We ran DFT (r2SCAN) on TlSeH (P21/m) and found that its effective hole mass m_h* along the direction of largest mass is 3.17 m_e, its separation ΔE between the top valence band and the next lower band at the hole band edge is 0.64 eV, its minimum energy separation to the next conduction band for states near the CBM is 0.42 eV, its smallest separation ΔE_min to the next band for near-edge hole states is 0.55 eV, its energy separation between the CBM and the opposite-spin conduction band edge is 0.00 eV and its depth of the highest opposite-spin valence state below the valence band maximum is 0.00 eV. When CuAlBr4 (cuprous aluminum tetrabromide) (P-42c) is calculated with r²SCAN+rVV10, the effective hole mass m_h* along the direction of largest mass is 6.50 m_e, the separation ΔE between the top valence band and the next lower band at the hole band edge is 0.12 eV, the minimum energy separation to the next conduction band for states near the CBM is 1.15 eV and the smallest separation ΔE_min to the next band for near-edge hole states is 0.02 eV. We ran DFT (r2SCAN) on BaSnN2 (R-3m) and found that its effective hole mass m_h* along the direction of largest mass is 1.09 m_e, its separation ΔE between the top valence band and the next lower band at the hole band edge is 0.25 eV, its minimum same-k energy spacing from the lowest conduction band to the next near the conduction band minimum is 1.88 eV, its smallest separation ΔE_min to the next band for near-edge hole states is 0.13 eV, its energy separation between the CBM and the opposite-spin conduction band edge is 0.00 eV and its depth of the highest opposite-spin valence state below the valence band maximum is 0.00 eV. We ran r²SCAN+rVV10 on TlYTe2 (R-3m) and found that its effective hole mass m_h* along the direction of largest mass is 0.27 m_e, its separation ΔE between the top valence band and the next lower band at the hole band edge is 1.02 eV, its minimum energy separation to the next conduction band for states near the CBM is 0.51 eV and its smallest separation ΔE_min to the next band for near-edge hole states is 0.93 eV. We ran r²SCAN+rVV10 on PbCs2I2Br2 (I4/mmm) (remark: or more) and found that its effective hole mass m_h* along the direction of largest mass is 50 m_e. We ran r²SCAN+rVV10 on LiBaSb (P63/mmc) and found that its effective hole mass m_h* along the direction of largest mass is 0.49 m_e, its separation ΔE between the top valence band and the next lower band at the hole band edge is 0.02 eV, its minimum energy separation to the next conduction band for states near the CBM is 0.37 eV, its smallest separation ΔE_min to the next band for near-edge hole states is 0.00 eV, its max(⟨m_e*⟩, ⟨m_h*⟩) is 0.43 m_e and its contrast in directionality between electrons and holes is 3.9. When BiI2Cl (C2/m) is calculated with DFT (r2SCAN), the effective hole mass m_h* along the direction of largest mass is 6.22 m_e, the valence-band DOS effective mass is 4.69 m_e, the separation ΔE between the top valence band and the next lower band at the hole band edge is 0.25 eV and the smallest separation ΔE_min to the next band for near-edge hole states is 0.02 eV. When AlGaSe3 (Cc) is calculated with r²SCAN+rVV10, the effective hole mass m_h* along the direction of largest mass is 8.14 m_e, the separation ΔE between the top valence band and the next lower band at the hole band edge is 0.22 eV, the minimum energy separation to the next conduction band for states near the CBM is 0.57 eV and the smallest separation ΔE_min to the next band for near-edge hole states is 0.13 eV. When defect chalcopyrite Al2HgS4 is calculated with DFT (r2SCAN), the effective hole mass m_h* along the direction of largest mass is 2.46 m_e, the separation ΔE between the top valence band and the next lower band at the hole band edge is 0.33 eV, the minimum same-k energy spacing from the lowest conduction band to the next near the conduction band minimum is 1.49 eV, the smallest separation ΔE_min to the next band for near-edge hole states is 0.16 eV, the energy separation between the CBM and the opposite-spin conduction band edge is 0.00 eV and the depth of the highest opposite-spin valence state below the valence band maximum is 0.00 eV. We ran DFT (r2SCAN) on PbS2 (I4/mcm) and found that its effective hole mass m_h* along the direction of largest mass is 0.25 m_e, its separation ΔE between the top valence band and the next lower band at the hole band edge is 0.42 eV, its minimum energy separation to the next conduction band for states near the CBM is 1.44 eV, its smallest separation ΔE_min to the next band for near-edge hole states is 0.33 eV, its energy separation between the CBM and the opposite-spin conduction band edge is 0.00 eV and its depth of the highest opposite-spin valence state below the valence band maximum is 0.00 eV. When smithsonite (zinc(II) carbonate) (R-3c) is calculated with DFT (r2SCAN), the effective hole mass m_h* along the direction of largest mass is 3.59 m_e, the separation ΔE between the top valence band and the next lower band at the hole band edge is 0.95 eV, the minimum same-k energy spacing from the lowest conduction band to the next near the conduction band minimum is 0.18 eV and the smallest separation ΔE_min to the next band for near-edge hole states is 0.37 eV. We ran DFT (r2SCAN) on wolframite-type scandium orthotantalate and found that its effective hole mass m_h* along the direction of largest mass is 7.00 m_e, its separation ΔE between the top valence band and the next lower band at the hole band edge is 0.07 eV, its minimum energy separation to the next conduction band for states near the CBM is 0.00 eV, its smallest separation ΔE_min to the next band for near-edge hole states is 0.01 eV, its energy separation between the CBM and the opposite-spin conduction band edge is 0.00 eV and its depth of the highest opposite-spin valence state below the valence band maximum is 0.00 eV. We ran DFT (r2SCAN) on NaGeSbO5 (C2/c) and found that its effective hole mass m_h* along the direction of largest mass is 5.53 m_e, its separation ΔE between the top valence band and the next lower band at the hole band edge is 0.39 eV, its minimum energy separation to the next conduction band for states near the CBM is 2.86 eV, its smallest separation ΔE_min to the next band for near-edge hole states is 0.24 eV, its energy separation between the CBM and the opposite-spin conduction band edge is 0.00 eV and its depth of the highest opposite-spin valence state below the valence band maximum is 0.00 eV. We ran DFT (r2SCAN) on Ga3Cu3Se4Br4 (P-4) and found that its effective hole mass m_h* along the direction of largest mass is 16.22 m_e, its valence-band DOS effective mass is 6.27 m_e, its separation ΔE between the top valence band and the next lower band at the hole band edge is 0.00 eV, its smallest separation ΔE_min to the next band for near-edge hole states is 0.00 eV and its mean in-plane effective mass of electrons m_e* is 0.22 m_e. When Sn(SCN)2 (stannous thiocyanate) (P-1) is calculated with r²SCAN+rVV10, the effective hole mass m_h* along the direction of largest mass is 4.71 m_e, the separation ΔE between the top valence band and the next lower band at the hole band edge is 0.27 eV, the minimum energy separation to the next conduction band for states near the CBM is 0.52 eV and the minimum same-k energy spacing between the topmost valence band and the next near the valence band maximum is 0.01 eV. We ran r²SCAN+rVV10 on SnCaI4 (P21/m) and found that its effective hole mass m_h* along the direction of largest mass is 8.70 m_e, its separation ΔE between the top valence band and the next lower band at the hole band edge is 0.44 eV, its minimum energy separation to the next conduction band for states near the CBM is 0.05 eV, its smallest separation ΔE_min to the next band for near-edge hole states is 0.04 eV, its minimum in-plane m_e* is 0.30 m_e and its conduction-band effective mass ratio in the layer plane (heaviest to lightest direction) is 17.7. When CdSb2Br2 (P-3m1) is calculated with r²SCAN+D4 (remark: or more), the effective hole mass m_h* along the direction of largest mass is 50 m_e. When SnPb3BaS5 (R3m) is calculated with r²SCAN+rVV10, the effective hole mass m_h* along the direction of largest mass is 0.38 m_e, the separation ΔE between the top valence band and the next lower band at the hole band edge is 1.29 eV, the minimum energy separation to the next conduction band for states near the CBM is 0.67 eV, the smallest separation ΔE_min to the next band for near-edge hole states is 0.58 eV and the maximum electron or hole effective mass over all directions is 0.61 m_e. When AuI (Cmme) is calculated with DFT (r2SCAN), the effective hole mass m_h* along the direction of largest mass is 0.93 m_e, the valence-band DOS effective mass is 0.56 m_e, the separation ΔE between the top valence band and the next lower band at the hole band edge is 0.68 eV, the smallest separation ΔE_min to the next band for near-edge hole states is 0.62 eV, the maximum electron or hole effective mass over all directions is 1.13 m_e and the greater of the density-of-states masses m_de and m_dh is 1.51 m_e. We ran DFT (r2SCAN) on K3VO4 (tripotassium vanadate) (Pmn21) (remark: or more) and found that its effective hole mass m_h* along the direction of largest mass is 50 m_e. We ran DFT (r2SCAN) on WBeN2 (P63mc) and found that its effective hole mass m_h* along the direction of largest mass is 0.83 m_e, its separation ΔE between the top valence band and the next lower band at the hole band edge is 1.40 eV, its minimum energy separation to the next conduction band for states near the CBM is 0.01 eV and its smallest separation ΔE_min to the next band for near-edge hole states is 0.94 eV. We ran DFT (r2SCAN) on GaLu3O6 (R-3) and found that its effective hole mass m_h* along the direction of largest mass is 3.75 m_e, its separation ΔE between the top valence band and the next lower band at the hole band edge is 0.21 eV, its minimum energy separation to the next conduction band for states near the CBM is 1.14 eV, its smallest separation ΔE_min to the next band for near-edge hole states is 0.00 eV, its energy separation between the CBM and the opposite-spin conduction band edge is 0.00 eV and its depth of the highest opposite-spin valence state below the valence band maximum is 0.00 eV. When MgIn2Se4 (magnesium indium selenide) (Imma) is calculated with r²SCAN+rVV10, the effective hole mass m_h* along the direction of largest mass is 1.20 m_e, the separation ΔE between the top valence band and the next lower band at the hole band edge is 0.41 eV, the minimum energy separation to the next conduction band for states near the CBM is 0.51 eV, the smallest separation ΔE_min to the next band for near-edge hole states is 0.00 eV and the max(⟨m_e*⟩, ⟨m_h*⟩) is 1.04 m_e. When AgRb2SbCl6 (Fm-3m) is calculated with r²SCAN+rVV10, the effective hole mass m_h* along the direction of largest mass is 0.40 m_e, the separation ΔE between the top valence band and the next lower band at the hole band edge is 1.31 eV, the minimum energy separation to the next conduction band for states near the CBM is 1.90 eV, the smallest separation ΔE_min to the next band for near-edge hole states is 1.21 eV, the maximum electron or hole effective mass over all directions is 0.40 m_e and the greater of the density-of-states masses m_de and m_dh is 1.07 m_e. We ran r²SCAN+rVV10 on GaSe (gallium(II) selenide) (C2/m) and found that its effective hole mass m_h* along the direction of largest mass is 4.80 m_e, its separation ΔE between the top valence band and the next lower band at the hole band edge is 0.26 eV, its minimum energy separation to the next conduction band for states near the CBM is 0.42 eV, its smallest separation ΔE_min to the next band for near-edge hole states is 0.09 eV and its average in-plane hole effective mass is 1.48 m_e. Experiment gives GaSe (phase not stated) a hole mass of 0.5 m_e (density-of-states, approximate value, p-type, Hall constant). We ran DFT (r2SCAN) on Zn2CdLi3Sb3 (Imm2) and found that its effective hole mass m_h* along the direction of largest mass is 0.29 m_e, its separation ΔE between the top valence band and the next lower band at the hole band edge is 0.00 eV, its minimum energy separation to the next conduction band for states near the CBM is 0.42 eV, its smallest separation ΔE_min to the next band for near-edge hole states is 0.00 eV and its max(⟨m_e*⟩, ⟨m_h*⟩) is 0.27 m_e. When Al2MnTe4 (I-4) is calculated with r²SCAN+rVV10, the effective hole mass m_h* along the direction of largest mass is 1.70 m_e, the separation ΔE between the top valence band and the next lower band at the hole band edge is 0.27 eV, the minimum energy separation to the next conduction band for states near the CBM is 0.01 eV and the smallest separation ΔE_min to the next band for near-edge hole states is 0.04 eV. When ZnMg2TeO6 (P-1) is calculated with DFT (r2SCAN), the effective hole mass m_h* along the direction of largest mass is 9.33 m_e, the separation ΔE between the top valence band and the next lower band at the hole band edge is 0.44 eV, the minimum energy separation to the next conduction band for states near the CBM is 1.88 eV, the smallest separation ΔE_min to the next band for near-edge hole states is 0.08 eV, the energy separation between the CBM and the opposite-spin conduction band edge is 0.00 eV and the depth of the highest opposite-spin valence state below the valence band maximum is 0.00 eV. When BaSr4CaO6 (Pmmm) is calculated with a calculation of effective masses (r²SCAN on HSE06's structure, without spin-orbit coupling) (remark: or more), the effective hole mass m_h* along the direction of largest mass is 50 m_e. We ran DFT (r2SCAN) on Ga3AsP2 (P3m1) and found that its effective hole mass m_h* along the direction of largest mass is 1.213 m_e, its separation ΔE between the top valence band and the next lower band at the hole band edge is 0.00 eV and its complexity factor N_v*K* for electrons is 5.4. We ran DFT (r2SCAN) on BiSCl (Pnma) and found that its effective hole mass m_h* along the direction of largest mass is 2.02 m_e, its valence-band DOS effective mass is 4.46 m_e, its separation ΔE between the top valence band and the next lower band at the hole band edge is 0.00 eV and its smallest separation ΔE_min to the next band for near-edge hole states is 0.00 eV. When double perovskite CdBa2TeO6 is calculated with DFT (r2SCAN), the effective hole mass m_h* along the direction of largest mass is 2.50 m_e, the separation ΔE between the top valence band and the next lower band at the hole band edge is 0.00 eV, the minimum energy separation to the next conduction band for states near the CBM is 3.56 eV, the smallest separation ΔE_min to the next band for near-edge hole states is 0.00 eV, the energy separation between the CBM and the opposite-spin conduction band edge is 0.00 eV and the depth of the highest opposite-spin valence state below the valence band maximum is 0.00 eV.